Calculated properties

* CuAsO3 (2-1-19) [R-3, no. 148], O termination above Cu2As2O4: DFT-r2SCAN outward shift δz of outer O atoms with respect to mid-slab -0.45 Å
* La2Ir3Ge5 [Ibam], (021) surface, ending in La2Ir3Ge5 over La2Ir3Ge5: DFT-r2SCAN outward shift δz of outer La atoms with respect to mid-slab -0.08 Å
* InGeTe3 (10-13) [P-31m, no. 162], Te termination above Te, a half-occupied layer of Ge, Te, In, Te and Te: r2SCAN+rVV10 outward shift δz of outer Te atoms with respect to mid-slab -0.17 Å
* SrMn(SeO3)2 (010) [P21/c, no. 14], O termination above a half-occupied layer of Se, O and SrO: r2SCAN+U outward shift δz of outer O atoms with respect to mid-slab -0.33 Å
* Cr5Si3B (10-10) [P63/mcm, no. 193], Si termination above Cr: DFT-r2SCAN outward shift δz of outer Si atoms with respect to mid-slab 0.03 Å
* Ba2TeSe [R-3m], (21-34) surface, ending in Ba2TeSe over Ba2TeSe: r2SCAN+rVV10 outward shift δz of outer Ba atoms with respect to mid-slab -0.12 Å, outward shift δz of outer Se atoms with respect to mid-slab -0.16 Å, outward shift δz of outer Te atoms with respect to mid-slab 0.12 Å
* ZnMnScS4 (011) [Imma, no. 74], a half-occupied layer of Mn termination above Zn: DFT-r2SCAN outward shift δz of outer Mn atoms with respect to mid-slab -0.41 Å
* Pr2Ni2Cd (110) [P4/mbm, no. 127], a half-occupied layer of Cd termination above Pr: DFT-r2SCAN outward shift δz of outer Cd atoms with respect to mid-slab -0.27 Å